DFT results

With rev-vdW-DF2, we obtain for AlH(N(CH3)2)2 adsorbed on Al-terminated γ-TiAl(110) a zero-point energy change on adsorption of 0.06 eV, a net Bader charge on the adsorbate of -1.31 e, a work function change on adsorption (one adsorbate per 1.37 nm²) of -0.73 eV and a highest harmonic wavenumber of the adsorbate of 3014 cm-1.